| formula | symmetry | case | method | remark | result |
|---|---|---|---|---|---|
| ordered Zr₀.₂₅Hf₀.₇₅N | Cmmm | - | WC | - | calculated band gap Eg 0.00 eV |
| NiCuAl₂ | P4/mmm | +2% biaxial strain in (001), no Poisson relaxation | r2SCAN | - | calculated band gap Eg 0.00 eV |
| Pt2Ni9Ge | I4/mmm | I4/mmm order with 67% unlike pairs | r²SCAN+rVV10 | doubtful: it includes the strain energy of another functional's geometry | energy per atom referenced to the P4/mmm atomic arrangement -2.604 meV atom⁻¹ |
| ordered GeSe₀.₇₅Te₀.₂₅ | Pm | -1.6% uniaxial strain parallel to [010] | r²SCAN+rVV10 | - | V/N 24.8 Å³ per atom |
| Ba₂BiPO₂Te₃ | Cm | - | r2SCAN | - | V/N 29.2 Å³ per atom |
| Lu₃HfN₄ | Cmmm | - | PBEsol | - | E_f -2.01 eV atom⁻¹ |
| BaRuAs | P4/nmm | - | optB88-vdW | - | E_f -0.62 eV atom⁻¹ |
| TiZnAl | P63/mmc | +2% uniaxial strain along [1-100], other dimensions held | LDA | - | energy relative to the unstrained structure 4.032 meV atom⁻¹; σ (uniaxial, tension positive) 4.620 GPa |